Calculated properties

Hf8C4N (space group R-3m, No. 166), single ytterbium impurity atom
functional: r²SCAN
dilute heat of solution of Yb: 0.91 eV
dissolution energy of ytterbium at saturation: 0.91 eV
Yb solute misfit volume ΔV: 5.0 Å³

Ta4C2N (space group R-3m, No. 166), single ytterbium impurity atom
functional: r²SCAN
dilute heat of solution of Yb: -1.95 eV
dissolution energy of ytterbium at saturation: -0.52 eV
Yb solute misfit volume ΔV: 3.2 Å³